Computed values

crystal  space group  system  theory  remark  result
Sc-terminated ScSi(010) slab with one Ni atom substituted for Sc in its uppermost atomic plane  -  lattice constants c < a < b  BEEF-vdW on rescaled rev-vdW-DF2 geometries  the same calculation in rev-vdW-DF2 missed its lab check on pure metals  E_f(Ni_Sc) referenced to solid Sc and FM bulk Ni 1.32 eV; solute segregation energy (zero at the corresponding site 4.8 Å deep, negative where this site is more stable) -0.87 eV
rearranged amorphous Al2O3 with OH, then modified by adding 7.2 HCl per nm²  -  recoil ejection of HCl from the surface, centre-of-mass kick of HCl away from the surface along its normal, HCl not covalently bonded, Cl uppermost, 1.11 nm² cell, 0 K  HSE06 on r2SCAN geometries  not checked against measurements; a learned potential made the glass  unrelaxed binding energy of HCl (cost of removal as a neutral unit, all atoms fixed) 0.28 eV
otherwise adsorbate-free InN(10-10) surface  -  reaction CH3* + H* → CH4(g) (recombinative desorption) at two bonded surface atoms (In-CH3 and N-H), lateral cell area of 1.61 nm²  r2SCAN+rVV10  not checked against measurements  reaction energy ΔEr to the isolated products 1.60 eV; pre-desorption reaction energy (to adsorbed products) 1.34 eV; ΔE_des of the gaseous product 0.26 eV
h-BN  P63/mmc  carbon–silicon defect pair (C(N)–Si(B)), lattice parameters fixed at measured values, defect charge +1, total spin 1/2, approximate point group Cs  hybrid DFT (HSE06)  -  summed spin population Σρ(B) 0.07 electrons; summed spin population Σρ(C) 0.66 electrons; summed spin population Σρ(N) 0.24 electrons; summed spin population Σρ(Si) 0.03 electrons
H-passivated Si(100)-2×1 surface made up of H–Si–Si–H dimers  -  band of the C-C stretch of CH bonded to two C (mixed with the Si-C stretch of C bonded to two C and Si; bend of CH bonded to two C; the 4th highest in wavenumber of 4 such; one mode per cell) at the reacting site after the step Si-H* + SiPh(OMe)3 → Si-SiPh(OMe)2* + MeOH, A_cell = 1.2 nm²  rev-vdW-DF2  the product may have lower forms  average length of the stretching bonds 1.404 angstrom
an extra Ta atom in amorphous In2O3  -  charge +5, Fermi level at mid-gap, mean over cells' lowest sites  DD-PBE0 on r2SCAN geometries  not checked against measurements; a learned potential made the glass  dissolution energy with respect to a free Ta atom -18.33 eV
bare Cu(100)  -  surface Cu atom (bonded to 8 Cu, and to Cl of the adsorbate; 0.1 Å above the adsorbate-free surface's top heavy atom) beside intact adsorbed SiMe3Cl, coverage 0.99 per nm²  r2SCAN ΔSCF on r2SCAN+rVV10 geometries  its lab check passed, but had no case like this  Cu 2p3/2 BE (vs. EF, one-point calibration to experiment) 932.49 eV; Cu 2p3/2 core-level shift with respect to the substrate line -0.31 eV; Cu 2p3/2 XPS shift due to initial-state effects, measured from the substrate's own peak -0.59 eV; final-state contribution to the Cu 2p3/2 core-level shift relative to the substrate peak 0.28 eV
ring-opening step cyclo[CCCHCHCH]* → CHCHCCCH* on Co/Si-terminated CoSi2(110)  -  -  harmonic transition-state theory on optB88-vdW//rev-vdW-DF2  the same calculation in rev-vdW-DF2 missed its lab check on barriers; the surface itself rearranges; the barrier may be far too high, as the path may not begin at the reactant's lowest pose  base-10 logarithm of the forward reaction rate constant in s⁻¹ at 200 °C -7.4; base-10 logarithm of the forward reaction rate constant in s⁻¹ at 300 °C -3.7; base-10 logarithm of the forward reaction rate constant in s⁻¹ at 400 °C -1.1; log10 kr (s⁻¹) for the reverse reaction at 300 °C 0.7
beta-Si3N4  P63/m  osmium incorporated on the silicon sublattice, charge +2, spin 1, about Cs symmetry, nucleus: Si with 4 N at 1.70 to 1.78 Å, 2.96 Å from the atom with the most spin  DD-PBE0 on HSE06 geometries  the ground state is unsure  Voronoi atomic spin population ρ 0.011 electrons
Ni3Si  Pm-3m  AuCu₃-type structure, shear strain on (111) in [11-2], with all other stresses allowed to relax  DFT (r2SCAN)  -  ρv² of the slowest elastic wave under 3.5% shear strain 79.8 GPa
pristine Ru(0001)  -  band of the rock of CH3 bonded to C (the highest in wavenumber of 4 such; one mode per cell) at the reacting site after the step AlMe2(OiPr) → AlMe(OiPr)* + Me*, A_cell = 1.0 nm²  r2SCAN+rVV10  not checked against measurements; the product may have lower forms  out-of-plane IR intensity per cell 1.6 km/mol
SiI3 adsorbed on the O-precovered (7.7 nm⁻²), Co/Si-terminated CoSi(100) surface  -  lateral cell area: 1.17 nm²  rev-vdW-DF2  this method missed its lab check on clean surfaces; the surface itself rearranges; the layer rearranges into a lower form than its reference; an adsorbed state may be short-lived; the layer has a lower arrangement that the search missed  ΔΔE_ads vs. clean surface (positive = weaker binding) 0.46 eV
ZrB2  P6/mmm  calcium diffusion by exchange with a vacancy, Zr sublattice, paired with V_Zr, rich limits at the elemental references or the onset of spontaneous vacancy formation, other compounds not considered  RPBE on r2SCAN geometries  the same calculation in r2SCAN missed its lab check; may not be converged with the cell's size; diffusion in real samples may be far faster  diffusion activation energy at the equilibrium vacancy concentration under Zr-rich conditions 10.84 eV; diffusion activation energy at the equilibrium vacancy concentration under B-rich conditions 7.85 eV
fluorinated beta-Ga2O3(010), 11.6 F/nm²  -  ligand transfer F* + B(CH3)3 → CH3* + BF(CH3)2, which hands CH3 to a top Ga atom (originally bonded to 3 F and 2 O), A = 1.37 nm² per surface cell  r2SCAN+rVV10  the surface is metastable, as it has a lower form  product-state length of the new C-Ga bond 1.92 angstrom
(001)-oriented SnF4 surface  -  reaction Sn(CH3COO)2* + F* + CH3COOH(g) → Sn(CH3COO)3* + HF(g) at a top Sn atom (originally bonded to 6 F), A = 1.65 nm² per surface cell  rev-vdW-DF2//r2SCAN+rVV10  not checked against measurements  ligand-uptake reaction energy -0.04 eV
P21/c monoclinic phase of Hf0.25Zr0.75O2 with La dopants at 6.25% of cation sites and charge-neutralizing O vacancies at 1.56% of sites  -  relaxed lattice parameters and positions (zero stress), one Zr23Hf7La2O63 SQS, no configurational averaging  DFT (LDA)  not checked against measurements  orientationally averaged ε∞ 5.21
the reaction MoOCl4(g) + 3 SiH3CH3(g) → MoSi2(s) + SiCl4(g) + CO(g) + 5 H2(g) + 2 CH4(g)  -  -  rev-vdW-DF2  this method missed its lab check, putting depositions too far uphill  ZPE-uncorrected reaction energy (electronic energies only) -2.15 eV; Gibbs reaction energy at 200 °C, all gases at 1 bar each -4.95 eV; Gibbs reaction energy at 300 °C, all gases at 1 bar each -5.46 eV; Gibbs reaction energy at 400 °C, all gases at 1 bar each -5.98 eV
Ir(111), with a quarter layer of O in fcc hollows (2×2)  -  C atom (in C7H9; bonded to 2 H and 2 C) of the adsorbed product of the step Ru(EtCp)2 → Ru(EtCp)* + EtCp*, coverage 0.98 per nm²  PBEsol ΔSCF on r2SCAN+rVV10 geometries  its lab check passed, but had no case like this; the product may have lower forms  C 1s BE (vs. EF, one-point calibration to experiment) 284.63 eV
monolayer HfOBr2 in the NbOI2 structure  -  geometry optimization started from a polar phase  HSE06 on r2SCAN+rVV10 geometries  not checked against measurements; it has no polar well; another form is lower than the polar one  theoretical band-gap energy 3.61 eV
amorphous indium-gallium oxide (1:5 In:Ga)  -  Ga atom (bonded to 4 O; 3.78 Å from the defect) at an O vacancy with one H 3.2 Å away (charge -1; as H on metal; the missing O was bonded to 3 Ga; the metals nearest to the vacant site are Ga at 1.6 Å, In at 1.8 Å, Ga at 2.1 Å, Ga at 3.1 Å and Ga at 3.4 Å)  DFT (r2SCAN)  such values missed their lab check; a learned potential made the glass; metals trap two of the electrons, and in HSE06 such forms are almost never as stable as charge +1  ⁷¹Ga C_Q -16.9 MHz; quadrupolar asymmetry 0.29
short-circuited TaN(111)/Pca2_1-Hf0.5Zr0.5O2(001)/TaN(111) heterostructure with each electrode terminated by its Ta plane  -  8 cation planes thick, ordered alloy, rock-salt TaN strained to fit the film, abrupt single-domain model, polarization counted from cubic fluorite, with 1 O added for each outermost cation at its top interface, polarized toward the top interface  PBEsol on r2SCAN+rVV10 geometries  not checked against measurements; an electrode reconstructed; an electrode reconstructed in the reference capacitor  electron barrier shift ΔΦe at the upper interface (nonstoichiometric minus stoichiometric) -0.96 eV
near-interface oxygen interstitial in a-Al2O3/bixbyite-In2O3(001)  -  0.0 Å into the amorphous Al2O3 from interface 2, bonded to 2 Al + 1 O at charge +2, bonded to 4 In at charge -2  hybrid DFT (HSE06)  one site in one model; not converged with the cell's size; this method missed its lab check; includes rebonding  mass-weighted structural difference between the equilibrium geometries in charge states +2 and 0 11.7 amu^½ Å
W at an Ru site in a-Ru46W28N26  -  mean value over the sites sampled  RPBE on r2SCAN geometries  not checked against measurements; a learned potential made the glass; only 2 sites gave a value; sites were chosen for an easy hop of the host's atom  migration barrier into a neighboring Ru vacancy 0.99 eV
amorphous gallium-zinc oxide (1:2 Ga:Zn)  -  O atom (neighbours Ga at 1.83 Å (which has 3 O), Ga at 1.91 Å (5 O), Zn at 1.98 Å (4 O); 2.83 Å from the defect) at an O vacancy (charge +1; the missing O was bonded to 3 Ga and 1 Zn; nearest metals Ga at 1.7 Å, Ga at 1.9 Å, Ga at 2.3 Å, Zn at 2.4 Å and Ga at 3.1 Å)  DFT (r2SCAN)  a learned potential made the glass; this form is never the stable one in HSE06  atomic s spin population ρs in the PAW sphere 0.005 electrons; l = 1 projected spin population in the atom's PAW augmentation sphere 0.048 electrons